rhombohedral INaO3 (R3c, no. 161) | r²SCAN | bulk modulus: 37 GPa
Mg4Cd2Pb3 (Immm) | r²SCAN | bulk modulus: 40 GPa
orthorhombic CoPd17Si9 (Amm2, no. 38) | r²SCAN | bulk modulus: 188 GPa
cubic ordered Hf0.5Ti0.5Fe2 (F-43m, no. 216) | r²SCAN | bulk modulus: 150 GPa
MgNb3O6 (P6322) | r²SCAN | bulk modulus: 146 GPa
orthorhombic Li4N3Sb (Ibca, no. 73) | r²SCAN | bulk modulus: 84 GPa
monoclinic O14S2Sb2Te (C2/m, no. 12) | r²SCAN+rVV10 | bulk modulus: 44 GPa
tetragonal HgNa2Te2 (I-42d, no. 122) | r²SCAN+rVV10 | bulk modulus: 26 GPa
orthorhombic HfN3W (Pnma, no. 62) | GGA-PBEsol | bulk modulus: 300 GPa
TiTa2V2C4As (P63/mmc) | r²SCAN | bulk modulus: 249 GPa
tetragonal AuDyPt (I4mm, no. 107) | r²SCAN | bulk modulus: 121 GPa
RbCr3O8 (P-3) | r²SCAN | bulk modulus: 21 GPa